A rhodium dopant on a silicon site in beta-silicon nitride (charge -1, spin 1, about C1 symmetry, nucleus: Si with 4 N at 1.66 to 1.75 Å, 3.11 Å from the atom with the most spin) was studied in DD-PBE0 on HSE06 geometries (remark: the isotropic part lacks core polarization), where its isotropic ²⁹Si hyperfine coupling a equals -6.30 MHz and its axial ²⁹Si hyperfine coupling b (A∥ = a + 2b) equals 0.59 MHz.